DFT results

According to r²SCAN+rVV10, the reaction GeH4(g) → GeH3* + H* (dissociative adsorption) at the two atoms of one dimer (bare Ge and bare Ge) on clean Ge(001)-2×1, strained by +1.5% in its plane (2.64 nm² cell) has a bond distance of the new Ge-Ge bond in the product state of 2.42 angstrom and a H-Ge internuclear distance across the new bond in the optimized product structure of 1.54 angstrom.